Calculated properties

PtMoS4 [P2/m] | vdW-DF-cx | heat of formation -0.56 eV/atom
inverse perovskite Ba3PbO [Pm-3m] | DFT (PBEsol) | heat of formation -1.42 eV/atom